{"formula": "low-density amorphous InGaZnO4 (5.53 g/cm³)", "case": "O atom (bonded to 2 In and 2 Zn; 3.44 Å from the defect) at an O vacancy (charge +2; the missing O was bonded to 3 In and 1 Zn; nearest metals In at 2.2 Å, In at 2.4 Å, In at 2.8 Å, In at 3.3 Å and Zn at 3.5 Å)", "xc": "LAK on r2SCAN geometries", "remark": "such values missed their lab check; a learned potential made the glass; includes a lasting rearrangement of the glass; the sign means little, as η is near 1", "¹⁷O QCC (C_Q) [MHz]": -1.21}